{"compound": "Si2CGe", "space_group": "Pmn21", "system": "-1.2% uniaxial strain along [010]", "method": "hybrid DFT (HSE06)", "density of states within about 0.2 eV of the Fermi energy [states/eV per atom]": 0.126}